Within r2SCAN, Zn2VAsO7 (C2/m) (C2/m order with 100% unlike pairs) (remark: doubtful: it includes the strain energy of another functional's geometry) is found to have a relative energy vs. Cm ordering of 5.379 meV/atom. Within LAK, full-Heusler AlFe2Ta is found to have a computed bandgap energy of 1.10 eV.